First-principles data

Within PBEsol on HSE06 geometries, the Zn-Si pair (Zn_Ga–Si_As) in GaAs (q = -1, S = 1/2, approximately C_3v symmetry) is found to have a total arsenic spin population of 0.47 electrons, a total gallium spin population of 0.16 electrons, a total silicon spin population of 0.27 electrons and a total zinc spin population of 0.10 electrons.